formula	symmetry	case	lab value	theory	result
Bi2PTe3I3	P31m, trigonal	-	-	HSE06 with spin-orbit coupling	Eg (HSE06+SOC) 0.44 eV; HSE06 spin-splitting energy ΔE at the VBM 238 meV; HSE06 spin splitting at the conduction band minimum 298 meV; coefficient of the k-linear term in the conduction-band-edge spin splitting calculated with HSE06 3.15 eV Å; Rashba-like share of the spin pattern at the bottom of the conduction band (HSE06 hybrid functional) 100 %; single-axis share of the spin texture at the conduction band minimum in HSE06 50 %
K2AgGaAs2	Ibam, orthorhombic	temperature: 300	-	Boltzmann equation in r2SCAN+rVV10	mean phonon thermal conductivity κph at 300 K calculated using r2SCAN with van der Waals corrections 0.84 W/m·K; lowest directional κL at 300 K (r2SCAN, phonon BTE) 0.73 W/m·K; ratio of maximum to minimum directional lattice thermal conductivity at 300 K from the Boltzmann transport equation with the r2SCAN functional 1.45; average phonon linewidth-to-frequency ratio at 300 K from the Boltzmann transport equation with r2SCAN 6.80 %; proportion of κL due to wave-like phonon tunnelling at 300 K (Boltzmann equation, r2SCAN) 20.00 %
WB	P63/mmc, hexagonal	-	WB (tetragonal, I41/amd): formation enthalpy = -71.1 kJ/mol, or -0.368 eV/atom (298 K)	DFT-r2SCAN	ΔEf -0.1 eV per atom
Rb2Pt3S4	Fmmm	temperature: 300	-	Boltzmann equation in r2SCAN	BTE-calculated mean phonon thermal conductivity κph at 300 K using the r²SCAN functional 2.22 W/m·K; lowest directional κL at 300 K (r2SCAN, phonon BTE) 0.36 W/m·K; ratio of maximum to minimum directional lattice thermal conductivity at 300 K from the Boltzmann transport equation with the r2SCAN functional 9.78; mean relative phonon linewidth at 300 K (r2SCAN) 2.0 %; wave-like tunneling fraction of the lattice thermal conductivity at 300 K calculated with r2SCAN 5.00 %